CrRu₃ (P6₃/mmc, hexagonal); GGA-PBEsol; DOS near EF (about ±0.4 eV): 1.064 states/eV per atom; Voigt–Reuss–Hill shear modulus: 181.1 GPa; E_Hill: 458.6 GPa; elastic modulus C11: 556.9 GPa; elastic modulus C12: 210.3 GPa; elastic modulus C13: 198.0 GPa
PtAu₈Ag₆ (R-3, rhombohedral), neutral gold vacancy (next to 6 Ag and 7 Au), 30-site supercell; r²SCAN; average outward displacement of the defect's nearest neighbors: -0.092 Å; largest displacement magnitude among host-lattice atoms: 0.308 Å